DFT results

LaGdHf₂O₇ (Imma) was studied in r2SCAN, where its mean electron effective mass equals 11.00 m_e.
Hf2N (Pnnm) was studied in r2SCAN, where its mean Bader charge (Hf) equals 1.00 e and its mean Bader charge (N) equals -2.00 e.
FeRhAl₂ (P4/mmm) was studied in r2SCAN, where its quadrupole coupling size (Al) equals 1.24 MHz and its highest NQR line (Al) equals 0.342 MHz.
LaAl₄ (Imma) was studied in r2SCAN, where its mean Bader basin volume (La) equals 23.2 Å³ and its mean Bader basin volume (Al) equals 20.3 Å³.
C₈H₇BrO₃ (C2/c) was studied in r2SCAN+rVV10, where its hole mass (along c) equals 2.0 m_e and its hole mass (along b) equals 7.5 m_e.
Within r2SCAN, Y₅ScCu₆ (Immm) is found to have a resistivity times mean free path along worst axis of 14.0 ×10⁻¹⁶ Ω m².
SrCaCu₂P₂ (P3̄m1) was studied in r2SCAN, where its formation energy equals -0.98 eV/atom.
Within r2SCAN, Sr₃ZnGa₃ (C2/m) is found to have a plasma frequency of 2.61 eV, a rms Fermi velocity of 3.30 ×10⁵ m/s, a resistivity times mean free path of 25.7 ×10⁻¹⁶ Ω m², a lowest plasma frequency of 1.95 eV, a highest plasma frequency of 3.40 eV and a resistivity times mean free path along best axis of 15.8 ×10⁻¹⁶ Ω m².